Computed values

r²SCAN with HSE06 band edges gives the N_O defect in SrCu2O2 (I4_1/amd, no. 141) (remark: further charges may be stable) a full width at half maximum of the emission band at room temperature for electron capture at charge 0 of 0.38 eV.
r²SCAN with HSE06 band edges predicts that the Cu_Be defect in zinc-blende beryllium selenide (F-43m, no. 216) (remark: further charges may be stable) has a full width at half maximum of the emission band at room temperature for electron capture at charge 0 of 0.30 eV.